DFT results

compound & symmetry & system & functional & remark & result \\
\hline
VGeSb & I4mm, #107 & constrained to the VGeAs lattice & HSE06 & without LO-TO splitting & maximum zone-center phonon frequency (no LO-TO splitting) 319 cm^-1 \\
MgO & - & +1% strain applied along the [111] axis & PET-OMat-S (machine-learned potential) & - & energy difference ΔE with respect to the unstrained lattice 0.983 meV/atom; uniaxial stress (tension positive) 3.240 GPa \\
YCuPdIn & F$\bar{4}$3m, #216 & constrained to the YPtPdIn lattice & r²SCAN & without LO-TO splitting & maximum zone-center phonon frequency (no LO-TO splitting) 171 cm^-1 \\
Ba2SrNa & Pmmm & - & PBEsol & - & bulk elastic modulus 9 GPa \\